When LuNbO8Si2 (space group I-4m2) is calculated with TM, the calculated energy gap is 2.80 eV.